Computed values

* SnSi6C7 [R3m, #160]: SevenNet-0+D3(BJ) (machine-learned potential) (remark: without LO-TO splitting) maximum zone-center phonon frequency (no LO-TO splitting) 864 cm⁻¹
* Bi2Te2S [R-3m, #166], under biaxial strain of +3.6% in the (0001) plane: PBE+D3(BJ) (remark: without LO-TO splitting) maximum zone-center phonon frequency (no LO-TO splitting) 180 cm⁻¹